Simulation summary

According to HSE06, beta-MoB in Cmcm, no. 63 (r2SCAN structure, axes c < a < b) has a ballistic conductance per area (across the (001) plane) of 1.24 ×10¹⁵ S/m², a ballistic conductance per area (across the (100) plane) of 0.855 ×10¹⁵ S/m², a ballistic conductance per area (across the (010) plane) of 0.925 ×10¹⁵ S/m², a ballistic conductance per area (across the (110) plane) of 0.876 ×10¹⁵ S/m², a ballistic conductance per area (across the (101) plane) of 1.03 ×10¹⁵ S/m² and a ballistic conductance per area (across the (011) plane) of 1.20 ×10¹⁵ S/m².
According to transition-state theory on PBE0-D3(BJ), the gas-phase reaction TaF4(NEtMe) → TaF4(NHMe) + C2H4 (remark: not checked against measurements) has a log10 of the high-pressure rate constant in s⁻¹ (200 °C) of -18.5, a log10 of the high-pressure rate constant in s⁻¹ (300 °C) of -12.8 and a log10 of the high-pressure rate constant in s⁻¹ (400 °C) of -8.8.